DFT results

Compound  Space group  System  Method  Remark  Substitutional energy [eV]
Pd12Au3Bi  P4/mmm  Li replacing Pd (site 3 of 5), 1/24 substitution  r2SCAN+SOC  doubtful: it includes the strain energy of another functional's geometry  -1.11
Ag2GaAl4  R-3m  Zn replacing Ag, 1/8 substitution  r2SCAN meta-GGA  -  0.27
TiMo3Te8  Pmm2  Sb replacing Te (site 3 of 4), 1/16 substitution  HSE06 hybrid DFT  doubtful: it includes the strain energy of another functional's geometry  1.19
BaPd2Al3  Cmcm  Au replacing Pd, 1/8 substitution  DFT (PBEsol)  -  0.50
cesium potassium antimonide (CsK2Sb)  Fm-3m  Rb replacing Cs, 1/8 substitution  r2SCAN meta-GGA  -  0.07
Lu2Si2O7  C2/m  Ba substituting for Lu, 1 in 6  BLYP  doubtful: it includes the strain energy of another functional's geometry  3.90
RhCu2In  P4/mmm  Ge replacing In, 1/8 substitution  r2SCAN+SOC  doubtful: it includes the strain energy of another functional's geometry  0.03
zirconium monosulfide (ZrS)  P4/nmm  Pb replacing Zr, 1/16 substitution  r2SCAN meta-GGA  -  3.37